DFT results

Sc-Zr-Co compound Sc3ZrCo8 (R3m), Hf-for-Sc substitution (next to 12 Co, 1 Sc and 3 Zr), 1 in 9 by GGA-PBEsol → density of states within about 0.4 eV of the Fermi level 1.275 states/eV per atom